First-principles data

Ti3P in Pnma
functional: PET-MAD, harmonic (on a structure that the potential relaxed and DFT didn't)
minimum optical mode frequency at Γ from a machine-learning force field (MLFF, imaginary modes negative): 125 cm-1
highest Γ-point phonon frequency without LO-TO splitting (machine-learning potential): 408 cm-1
lowest phonon frequency at cell-doubling wavevectors from a machine-learning potential (negative if imaginary): 91 cm-1
imaginary soft-mode frequency from an ML potential (most negative value, 0 if none): 0 cm-1
maximum phonon frequency (machine-learning potential): 414 cm-1
mean phonon frequency ⟨ω⟩ (MLIP): 247 cm-1

cubic perovskite CsCdBr3 in Pm-3m
functional: PET-MAD, harmonic (on a structure that the potential relaxed and DFT didn't)
minimum optical mode frequency at Γ from a machine-learning force field (MLFF, imaginary modes negative): 38 cm-1
highest Γ-point phonon frequency without LO-TO splitting (machine-learning potential): 148 cm-1
lowest phonon frequency at cell-doubling wavevectors from a machine-learning potential (negative if imaginary): -36 cm-1
imaginary soft-mode frequency from an ML potential (most negative value, 0 if none): -36 cm-1
maximum phonon frequency (machine-learning potential): 183 cm-1
octahedral tilt frequency ω_tilt (MLIP, negative if imaginary): -36 cm-1

monoclinic Ba4CdZnP4 in Cm
functional: a learned potential, harmonic, on a structure that the potential relaxed and DFT didn't
minimum optical mode frequency at Γ from a machine-learning force field (MLFF, imaginary modes negative): 47 cm-1
highest Γ-point phonon frequency without LO-TO splitting (machine-learning potential): 266 cm-1
lowest phonon frequency at cell-doubling wavevectors from a machine-learning potential (negative if imaginary): 33 cm-1
imaginary soft-mode frequency from an ML potential (most negative value, 0 if none): 0 cm-1
maximum phonon frequency (machine-learning potential): 294 cm-1
mean phonon frequency ⟨ω⟩ (MLIP): 145 cm-1

cubic Ba2CrTaO6 in Fm-3m
functional: PET-OMat, harmonic (on a structure that the potential relaxed and DFT didn't)
minimum optical mode frequency at Γ from a machine-learning force field (MLFF, imaginary modes negative): 123 cm-1
highest Γ-point phonon frequency without LO-TO splitting (machine-learning potential): 763 cm-1
lowest phonon frequency at cell-doubling wavevectors from a machine-learning potential (negative if imaginary): 85 cm-1
imaginary soft-mode frequency from an ML potential (most negative value, 0 if none): 0 cm-1
maximum phonon frequency (machine-learning potential): 773 cm-1
mean phonon frequency ⟨ω⟩ (MLIP): 305 cm-1

hexagonal SrTa2O6 in P63/mcm
functional: PET-MAD, harmonic (on a structure that the potential relaxed and DFT didn't)
minimum optical mode frequency at Γ from a machine-learning force field (MLFF, imaginary modes negative): 31 cm-1
highest Γ-point phonon frequency without LO-TO splitting (machine-learning potential): 741 cm-1
lowest phonon frequency at cell-doubling wavevectors from a machine-learning potential (negative if imaginary): 29 cm-1
imaginary soft-mode frequency from an ML potential (most negative value, 0 if none): 0 cm-1
maximum phonon frequency (machine-learning potential): 759 cm-1
mean phonon frequency ⟨ω⟩ (MLIP): 343 cm-1

La3HgN in Imma
functional: PET-MAD, harmonic (on a structure that the potential relaxed and DFT didn't)
minimum optical mode frequency at Γ from a machine-learning force field (MLFF, imaginary modes negative): 16 cm-1
highest Γ-point phonon frequency without LO-TO splitting (machine-learning potential): 336 cm-1
lowest phonon frequency at cell-doubling wavevectors from a machine-learning potential (negative if imaginary): 20 cm-1
imaginary soft-mode frequency from an ML potential (most negative value, 0 if none): 0 cm-1
maximum phonon frequency (machine-learning potential): 346 cm-1
mean phonon frequency ⟨ω⟩ (MLIP): 116 cm-1

tetragonal BaCuVSe4 in I-4, element: Ba
functional: a learned potential, harmonic, on a structure that the potential relaxed and DFT didn't
minimum optical mode frequency at Γ from a machine-learning force field (MLFF, imaginary modes negative): 31 cm-1
highest Γ-point phonon frequency without LO-TO splitting (machine-learning potential): 375 cm-1
lowest phonon frequency at cell-doubling wavevectors from a machine-learning potential (negative if imaginary): 19 cm-1
imaginary soft-mode frequency from an ML potential (most negative value, 0 if none): 0 cm-1
maximum phonon frequency (machine-learning potential): 388 cm-1
mean phonon frequency ⟨ω⟩ (MLIP): 151 cm-1

Hg2InGa3Te8 in P-4
functional: a learned potential, harmonic, on a structure that the potential relaxed and DFT didn't
minimum optical mode frequency at Γ from a machine-learning force field (MLFF, imaginary modes negative): 31 cm-1
highest Γ-point phonon frequency without LO-TO splitting (machine-learning potential): 227 cm-1
lowest phonon frequency at cell-doubling wavevectors from a machine-learning potential (negative if imaginary): 24 cm-1
imaginary soft-mode frequency from an ML potential (most negative value, 0 if none): 0 cm-1
maximum phonon frequency (machine-learning potential): 227 cm-1
mean phonon frequency ⟨ω⟩ (MLIP): 115 cm-1